DFT results

We ran DFT (r2SCAN) on NiPd3Se (P21) (remark: the magnetic order is undecided) and found that its net spin moment is 0.0 μ_B/atom. When Cu2O4Si (I-42m, No. 121) is calculated with DFT (r2SCAN), the net spin moment is 0.0 μ_B/atom. When C3Mn6V (P6_3mc, No. 186) is calculated with DFT (r2SCAN) (remark: the magnetic order is undecided), the net spin moment is 0.4 μ_B/atom. When Ga5MnTi2 (P4/mmm, No. 123) is calculated with DFT (PBEsol), the net spin moment is 0.0 μ_B/atom.